DFT results

## NiCdSn$_2$ [P$\bar{3}$m1]
PBEsol results
theoretical band gap E$_g$: 0.00 eV